DFT results

1. tetragonal Cu2RuTa (100) (I4/mmm), 9.1 Å thick layer: HSE DOS within ~0.2 eV of E_F 0.366 states/eV per atom